First-principles data

At the HSE06-D3(BJ)//r2SCAN+rVV10 with a ωB97M-V cluster correction level, the etch step F(g) → F (on the site's neighbour Si), with the surface's Si-Si parted (the first reaction of F• near the Si-Si back bond of (*Ge)(*Si)(*SiF)SiF; Ge in place of one of the site's Si neighbours) on silicon (100) surface in the 2×1 reconstruction with one fluorine atom at each end of every dimer (1.18 nm² cell) (remark: not checked against measurements) shows a reaction energy (from the separated reactants to the product) of -3.17 eV.

At the r²SCAN level, Hf on the Zr site (Hf_Zr) in zirconium carbide (ZrC) [Fm-3m, No. 225] (rich limits set by the pure elements or spontaneous vacancies, ignoring other compounds) (remark: not checked against measurements) shows a solution energy (Zr-rich, Hf from bulk Hf) of -1.11 eV and a solution energy (C-rich, Hf from bulk Hf) of -2.25 eV.

At the r2SCAN+rVV10 level, a freestanding (110)-oriented monoclinic Hf0.5Zr0.5O2 (P21/c) thin film with a thickness of 8 cation layers (Hf and Zr in alternate planes, with 1 × (3 O replaced by 2 N) on each face per 38 Å² cell) (remark: not checked against measurements) shows an effective coordination number in cation layer 7 (counted from the face with the higher vacuum level) of 5.9 and an effective coordination number in cation layer 8 (counted from the face with the higher vacuum level) of 4.8.

According to HSE06 on r2SCAN geometries, an In atom (with a share of the trapped electrons; neighbours O at 2.11, 2.15, 2.15, 2.26 and 2.47 Å; nearest metal Ga at 3.06 Å; 2.13 Å from the defect) at an O vacancy (charge 0; the missing O was bonded to 3 In and 1 Ga; nearest metals Ga at 1.6 Å, In at 2.1 Å, In at 2.3 Å, In at 2.6 Å and In at 3.2 Å) in indium gallium oxide (amorphous, 1 In per 1 Ga) (remark: such values missed their lab check, which had only other elements; a learned potential made the glass) has a quadrupole coupling C_Q of ¹¹⁵In of 183 MHz and a field-gradient asymmetry η of 0.68.

According to r2SCAN+rVV10, cubic zinc-blende GaN with 16.7% of the cations substituted by Sr and 16.7% by Sn (stress-free, one quasi-random Ga32Sr8Sn8N48 cell) (remark: the same calculation in HSE06 missed its lab check) has a calculated band gap (counting any defect levels) of 0.57 eV.

At the RPBE//rev-vdW-DF2 level, bond cleavage in (CH3)3CNH2* to yield CH3C(CH2)(CH3)NH2* and H* on Ir(111) with an acetylacetonate adlayer of 3.1 ligands nm⁻² (1.61 nm² cell, acac: acetylacetonate) (remark: the layer has a lower arrangement that the search missed; the layer rearranges into a higher form than its reference, and a lower one may exist; the search may have missed a lower arrangement of the layer; the clean surface's cell may differ in width) shows an energy of the transition state less that on the clean surface, both relative to the gas of 2.41 eV.

At the optB88-vdW//rev-vdW-DF2 level, the bond-breaking step MoI4* → MoI3* + I* on aluminum-precovered molybdenum (110), 14.3 Al nm⁻² (1.12 nm² cell) (remark: the same calculation in rev-vdW-DF2 missed its lab check on clean surfaces' barriers) shows an activation barrier from the adsorbed reactant of 0.25 eV and an energy of the transition state relative to the gas-phase reactant of -4.10 eV.

According to HSE06, Au on the Ga site (Au_Ga) in zinc-blende gallium arsenide [F-43m, No. 216] (in its lowest form at each charge) has an isotropic principal value of the elastic dipole (positive if it expands the crystal) (charge -2, Fermi level at the valence band top) of 2.8 eV.

At the PBEsol on r2SCAN geometries level, W_i diffusion in Ti2AlC [P6_3/mmc, No. 194] (remark: not checked against measurements; a lower, disordered structure isn't counted) shows an energy of the true interstitial above the lowest form, where it takes a host atom's site of 0.16 eV.

At the LAK on r2SCAN geometries level, an In atom (with a share of the trapped electrons; neighbours O at 2.07, 2.14, 2.15 and 2.15 Å; nearest metal In at 2.95 Å; 4.33 Å from the defect) at interstitial H (charge -1; as a hydroxyl; nearest metals In at 2.4 Å, In at 2.5 Å, In at 2.7 Å, In at 2.9 Å and Ga at 3.2 Å) in amorphous indium gallium zinc oxide with an atomic ratio of In:Ga:Zn = 10:1:1 (remark: such values missed their lab check, which had only other elements; a learned potential made the glass; it may ionize in a larger cell; metals trap two of the electrons, and in HSE06 such forms are almost never as stable as charge +1; includes a lasting rearrangement of the glass) shows a quadrupole coupling C_Q of ¹¹⁵In of 207 MHz and a field-gradient asymmetry η of 0.47.

At the r2SCAN on HSE06 geometries level, interstitial C (C_i) in diamond-cubic germanium [Fd-3m, No. 227] (at the measured lattice, charge +1, spin 1/2, about C2v symmetry, nucleus: C with 3 Ge at 1.86 to 1.95 Å, part of the defect and with the most spin) shows a net spin on the atom (in its Voronoi cell) of 0.671 electrons.

According to PBEsol on HSE06 geometries, the complex formed by Mg on the Al site and Sc on the Al site (Mg_Al–Sc_Al) in w-aluminum nitride (charge 0, spin 1/2, about Cs symmetry, nucleus: Al with 4 N at 1.89 to 1.90 Å, 2.86 Å from the atom with the most spin) (remark: the isotropic part lacks core polarization) has an isotropic ²⁷Al hyperfine coupling a of 4.13 MHz and an axial ²⁷Al hyperfine coupling b (A∥ = a + 2b) of 0.34 MHz.

According to harmonic transition-state theory on RPBE//rev-vdW-DF2, the reaction Ru(CO)4* → Ru(CO)3* + CO* on Ru/Si-terminated CsCl-type RuSi(110) precovered with 4.1 CO per nm² (0.97 nm² cell) (remark: the barrier may be too high, as the path starts above the reactants' lowest state; the saddle has no imaginary mode on a rigid slab; may be too fast, as any rise to the separated fragments isn't counted) has a log10 of the reaction probability per collision from the gas (300 °C, if the layer doesn't block it) of -0.1.

At the PBEsol (partly with r2SCAN force constants) + T-matrix and Boltzmann transport level, Br on the C site (Br_C) in 3C-silicon carbide (charge +1, no free-carrier scattering, 1e20 defects/cm³, 300 K, relaxation-time approximation) (remark: the same calculation in r2SCAN missed its lab check on dopants that give free carriers; the defect's scattering is probably a little low; may not be converged in the phonon mesh; from a small supercell, whose images affect the defect strongly) shows a phonon frequency (below which 50% of the heat is carried) of 2.1 THz and a phonon mean free path (below which 50% of the heat is carried) of 1500 nm.

At the PBEsol ΔSCF on r2SCAN+rVV10 geometries level, a Cl atom (in ClGa; bonded to Ga) of reacted GaCl3 (split into ClGa (on Co) and 2 × Cl (on Co)) on bare Co(0001) (coverage 1.19 per nm²) (remark: its lab check passed, but had no case like this; other products may be lower; a charge-transfer final state, so the main line may lie higher) shows a core-level Cl 2p3/2 binding energy (from the Fermi level, calibrated to one measured line) of 198.44 eV.

According to LDA, antipolar o-ZrO2 (Pbca) with 6.25% of cation sites occupied by Al and 6.25% by Ta (clamped to the polar phase's (001) plane at -2% biaxial strain, in its own lowest orientation, one quasi-random Zr28Al2Ta2O64 cell) (remark: not checked against measurements) has an energy relative to the polar Pca21 film of -16.8 meV per formula unit.

At the r2SCAN+rVV10//rev-vdW-DF2 level, the reaction Ti(N(CH3)2)2Cl2* → Ti(N(CH3)2)Cl2* + N(CH3)2* on Si/Ti-terminated Ti5Si3(0001) (remark: this method puts whole depositions too far uphill; run without spin, with rev-vdW-DF2's change with spin added; the program warned about an electronic state) shows a reaction energy (each species adsorbed separately) of -0.99 eV.

According to RPBE, an O monomer on Zn(0001) (remark: not checked against measurements) has an adsorption energy from the free atom (negative if bound) of -4.737 eV.

At the r²SCAN level, Si_2O≡Si dangling bond near the Si(001)/SiO2 interface (1.2 Å into the Si from interface 1, total charge 0, reaction: Si-H → bare Si + H on a nearby anion) (remark: one path at one site in one model; the products have a lower arrangement; the same calculation in HSE06 missed its lab check) shows a reverse barrier of 0.30 eV and a reaction energy (final less initial state) of 2.69 eV.

At the HISS level, C_i near the SiO2/4H-SiC(11-20) interface (4.6 Å into the amorphous SiO2 from interface 2, bonded to 1 O + 1 Si at charge +2, bonded to 1 O + 2 Si at charge -2) (remark: one site in one model; a metastable level in HSE06; includes a wider rearrangement of the stack; its rebonding leaves an atom further out short of a bond; not converged with the cell's size; the same calculation in HSE06 missed its lab check) shows a transition level above valence band of 4H-SiC (+2/+1) of 2.04 eV.

At the r²SCAN level, (100) cleavage of ruthenium dioxide (RuO2) [P4_2/mnm, No. 136] (rutile-type structure, cut between atomic planes 0.50 Å apart, with O outermost on both sides) (remark: not checked against measurements) shows a relaxed work of separation (both faces together, in the 1×1 cell) of 3.52 J/m².

According to r2SCAN+rVV10, the reaction CuCl(NH3)* + NH3(g) → CuCl(NH3)2* at a top Cu atom (originally bonded to 1 O) on clean Cu2O(111) slab (1.24 nm² cell) (remark: not checked against measurements; a state may be metastable; another spin state is close in energy; its electronic state is in doubt) has a reaction energy of the ligand's uptake of -0.87 eV.

According to binary-encounter-Bethe (BEB) theory on G0W0 levels//ωB97X-D3(BJ), gaseous Hdmap (name: 1-dimethylamino-2-propanol) (remark: this method missed its lab check) has a peak total electron-impact ionization cross section of 18.7 Å².

At the RPBE//rev-vdW-DF2 level, the dissociation of Ti(CH3)Cl3* into Ti(CH2)Cl3* and H* on the Si-terminated C54 TiSi2(111) surface precovered with 17.6 Ti atoms/nm² (1.36 nm² cell) (remark: the program warned about an electronic state) shows an energy of the transition state relative to the gas-phase reactant of -3.21 eV.